Computed values

* BiSb3S4Te2 (#8): HSE06+D3(BJ) (remark: doubtful: the cell and its end members may not have kept one structure) formation energy referenced to the R3m phases of Bi2S2Te and Sb2S2Te -10.20 meV per atom